Compound; Symmetry; Theory; Result
Co5Cr; Cm; r²SCAN; "worst-axis resistivity scaling figure of merit ρ0 × λ 12.5 ×10⁻¹⁶ Ω m²; charge-current spin polarization Pj -4 %"
CrAlTe4; P2/m; r2SCAN+rVV10; worst-axis resistivity scaling figure of merit ρ0 × λ 33.6 ×10⁻¹⁶ Ω m²
Ca4Ag5Sn3; Cm; r²SCAN; worst-axis resistivity scaling figure of merit ρ0 × λ 97.9 ×10⁻¹⁶ Ω m²
Al2Zn3Ti4; C2/m; r²SCAN; worst-axis resistivity scaling figure of merit ρ0 × λ 52.7 ×10⁻¹⁶ Ω m²
Zn2Ni2La3Si4; Immm; r²SCAN; worst-axis resistivity scaling figure of merit ρ0 × λ 33.7 ×10⁻¹⁶ Ω m²
Pd7GeP2; I4/mmm; r²SCAN; worst-axis resistivity scaling figure of merit ρ0 × λ 31.4 ×10⁻¹⁶ Ω m²
GaFeNb4; P4/mcc; r²SCAN; worst-axis resistivity scaling figure of merit ρ0 × λ 26.8 ×10⁻¹⁶ Ω m²
Rh4TiHf3; P4/mmm; r²SCAN; worst-axis resistivity scaling figure of merit ρ0 × λ 17.8 ×10⁻¹⁶ Ω m²